DFT results

Crystal & Case & Theory & Remark & Bader charge of C (with the core hole, counting its charge) [e] & Adsorbate's gain of Bader electrons with the core hole (which overstates the charge transfer) \\
\hline
bare (111)-oriented copper surface & C atom (in C3H9GeO3; bonded to 3 H and O; one of 3 alike) of reacted Ge(OMe)4 (split into C3H9GeO3 (on Cu) and CH3O (on Cu)), coverage 1.14 per nm² & r2SCAN on r2SCAN+rVV10 geometries & other products may be lower; the hole is probably overscreened in this small cell; a charge-transfer final state, so the main line may lie higher & -0.58 & 0.56 \\